Computed values

ordered SiSe0.5S0.5 (space group P1, triclinic) | rev-vdW-DF2 | enthalpy of formation -0.37 eV atom⁻¹
PdZnIn4 (space group P4/mmm, tetragonal) | r2SCAN | cell volume per atom 22.4 Å³/atom
CaCu4Si3 (space group P4/mmm, tetragonal), Pb replacing Si (5-fold site), 1 of 12 replaced | r2SCAN | mean density of states in a window of roughly ±0.4 eV centred on EF 0.329 states/eV per atom
CaBi2O4 (space group Fdd2), (010) surface, 14.9 Å film | LDA | valence band maximum below the vacuum level 5.03 eV
Ta2WMo2Si3 (space group C2/c, monoclinic), neutral missing Si atom (next to 4 Mo, 2 Si and 4 Ta), relative to the pure elements, supercell of 32 atoms | PET-MAD-S 1.6 (machine-learned potential) | E_form 2.47 eV
Ti2Pt3 (space group Cmcm) | HSE12 | calculated band gap Eg 0.00 eV
Nb2RuCo3 (space group P63/mmc, hexagonal) | r²SCAN+rVV10 | mean density of states in a window of roughly ±0.4 eV centred on EF 1.143 states/eV per atom | electron spin polarization in an energy window around EF -14.30 % | largest atomic spin magnetic moment 1.593 Bohr magnetons
Ti2FeRh5B2 (space group P4/mbm), neutral B-on-Fe antisite, 40-atom cell, from the pure elements | PET-OMat-S (machine-learned potential) | E_form -0.32 eV